ScInGaN3 (P3m1) by DFT (PBEsol) → lowest zone-center optical phonon frequency (negative if imaginary) 110.9 cm^-1, mean phonon thermal conductivity κph at a temperature of 300 K 5.857 W m⁻¹ K⁻¹, basal-plane (⊥ c) lattice thermal conductivity at T = 300 K 6.199 W m⁻¹ K⁻¹, c-axis component of the lattice thermal conductivity tensor at 300 K 5.173 W m⁻¹ K⁻¹, mean κ_lat of the monoisotopic crystal at T = 300 K 5.866 W m⁻¹ K⁻¹, relative permittivity εr (electronic contribution, averaged over directions) 9.469